Simulation summary

## BaCuBiP (P4/nmm)
r2SCAN+rVV10 results
formation energy: -0.6 eV per atom

## Rh3PdTe6 (R3, #146)
r²SCAN results
formation energy: -0.4 eV per atom